| crystal | symmetry | system | functional | remark | result |
|---|---|---|---|---|---|
| AgInTe2 | I-42d | - | r²SCAN+rVV10 | - | LTC in the direction of easiest heat flow at 300 K from the phonon Boltzmann equation at the r2SCAN level 1.67 W m-1 K-1 |
| copper(II) metavanadate | P-1 | - | HSE06, on the structure from r²SCAN, of the electrons alone, at long wavelengths | - | index of refraction calculated with HSE06 2.118; HSE06 birefringence 0.151 |
| As1 Ge1 S1 | P-1 | temperature: 300 | Boltzmann equation in the hybrid HSE06+D3 | - | average κL at 300 K (HSE06, BTE) 8.37 W m-1 K-1; HSE06 Boltzmann-transport lattice thermal conductivity κl along the poorest-conducting direction at 300 K 2.31 W m-1 K-1; highest-to-lowest directional ratio of lattice thermal conductivity κl at 300 K obtained by solving the BTE with HSE06 6.97; mean ratio of phonon linewidth to phonon frequency at 300 K from the Boltzmann equation with HSE06 force constants 0.85 %; κC/(κP + κC) at 300 K (phonon BTE, HSE06) 0.54 % |
| Ba1 O1 Te1 Zn1 | Cmcm | - | DFT-r2SCAN | - | formation enthalpy -1.8 eV per atom |
| La-Ag-Al compound LaAg10Al2 | Fmmm | (0 1 0) surface plane | DFT-r2SCAN | - | surface energy σ 0.9 J m⁻² |
| F6 Ge1 Mn1 | Fm-3m | gap: HSE06, wavelength: 193, thickness: 500 | r²SCAN+U | - | computed EP at the smallest direct gap 0.00 eV |
| Hf2Nb2C3 | R-3m | - | DFT-r2SCAN | - | net magnetization 0.0 Bohr magnetons per atom |
| Ni1 O24 P6 V4 | P-1 | - | r²SCAN+U | - | formation enthalpy -2.4 eV per atom |
| Ba2NiGa | R3m | - | r²SCAN+rVV10 | - | volume 35 A^3/atom |
| Sr-Co-Al compound SrCoAl4 | Pmma | - | r²SCAN with the coupling to phonons | - | r2SCAN Sommerfeld coefficient 6.66 mJ/(mol K²) |
| copper titanium telluride (Cu4TiTe4) | P-43m | - | DFT-r2SCAN | - | crystallographic density Dx 6.30 g/cm^3; decomposition energy (negative if stable) 13 meV/atom; energy of cohesion 3.60 eV per atom |
| hafnium antimonide (HfSb) | Cmcm | - | isotropic Eliashberg theory in r²SCAN | - | Tc obtained from the isotropic Eliashberg equations with the r²SCAN functional 0.3 K |
| strontium copper oxide (Sr3Cu2O5) | Immm | - | r²SCAN+U | without scattering by spins | r2SCAN+U phonon thermal conductivity in the a direction at 300 K from Boltzmann transport theory 6.19 W m-1 K-1; b-axis κL at 300 K from the phonon BTE with r2SCAN+U 9.35 W m-1 K-1; phonon thermal conductivity in the c direction at 300 K from the BTE with r2SCAN+U force constants 6.66 W m-1 K-1; r2SCAN+U Boltzmann-transport lattice thermal conductivity κl along the highest-κ direction at 300 K 9.35 W m-1 K-1; average lattice thermal conductivity of the isotopically pure crystal at 300 K (BTE, r2SCAN+U) 7.43 W m-1 K-1 |
| indium bismuth phosphide (In4BiP3) | Amm2 | - | r²SCAN+rVV10 | - | bulk modulus 58 GPa |
| CuTiVS4 | Pmma | - | DFT-r2SCAN | - | formation enthalpy -1.2 eV per atom |
| lanthanum bismuth oxide (La3BiO6) | P21/c | - | DFT-r2SCAN | - | net magnetization 0.0 Bohr magnetons per atom |
| Ba2 Cu1 O6 Te1 | I4/mmm | temperature: 300, grain: 20 | Boltzmann equation in the hybrid HSE06 | without scattering by spins | average κL at 300 K (HSE06, BTE) 3.19 W m-1 K-1; HSE06 Boltzmann-transport lattice thermal conductivity κl along the poorest-conducting direction at 300 K 1.70 W m-1 K-1; highest-to-lowest directional ratio of lattice thermal conductivity κl at 300 K obtained by solving the BTE with HSE06 2.31; directionally averaged HSE06 κL at 300 K with 20 nm grains 2.22 W m-1 K-1 |
| Ba-Ag-Ga compound Ba8AgGa2 | C2/m | - | r²SCAN+rVV10 | - | volume 43 A^3/atom |
| C10 F6 N2 Se1 | P21 | - | at 0 K, r²SCAN+rVV10 | - | max. clamped EO coefficient rij 1.88 pm/V; maximum clamped electro-optic figure of merit n³r 14.4 pm/V; clamped n³r/ε in the optimal direction (ε parallel to the applied field) 3.73 pm/V |
| strontium lanthanum oxide (SrLa2O4) | Fd-3m | - | derived from AMSET without the carriers' screening of phonons (r²SCAN's bands fitted to HSE06's, with spin-orbit coupling), and from the phonons' Boltzmann equation (r²SCAN) | - | peak n-type ZT at 900 K with the lattice thermal conductivity scaled from 300 K 0.1206 |
| francisite-type YCu3O2(SeO3)2Cl | - | - | harmonic phonons (r²SCAN+U, with PBEsol+U's Born charges) | - | softest zone-centre optic mode frequency (r²SCAN+U, negative when imaginary) -3 cm-1; ω_max(Γ) (r2SCAN+U, no LO-TO splitting) 830 cm-1; r2SCAN+U frequency of the lowest cell-doubling zone-boundary phonon (imaginary modes listed as negative) -8 cm-1; highest r2SCAN+U phonon frequency 834 cm-1 |
| Pr-Ni-Sn compound PrNi2Sn2 | I4/mmm | - | r²SCAN+rVV10, with independent particles | - | k_film(248 nm) 2.58; 248 nm refractive index (RI) of the film 2.26 |
| Sr-Cu-Ga compound Sr2CuGa3 | Fmmm | (1 0 2) surface plane | DFT-r2SCAN | - | vacuum work function 3.3 eV |
| Mn3Al4 | Immm | (110) surface | DFT-r2SCAN | - | surface energy σ 1.4 J m⁻² |